DFT results

At the r²SCAN + transition-state theory with a kT/h prefactor level, a Si-centred dangling bond with O₂Si back-bonds near the interface of SiO2 grown on Si(111) (1.4 Å into the amorphous SiO2 from interface 1, total charge 0, reaction: Si-H + HF → Si-F + H2) (remark: one path at one site in one model; the products have a lower arrangement; not checked against measurements) shows a log10 of the ZPE-corrected reverse rate constant in s⁻¹ at 125 °C of -12.1 and a log10 of the ZPE-corrected reverse rate constant in s⁻¹ at 400 °C of -1.6.